compound  system  theory  remark  solute binding energy relative to a substitutional site in bulk Mo, negative if bound [eV]
Cu at a Σ = 11 (113)[1$\bar{1}$0] symmetric tilt GB in body-centred cubic Mo  substituting on the most compressed Mo site, one solute atom per 0.99 nm²  DFT (r2SCAN)  this method missed its lab check  -1.09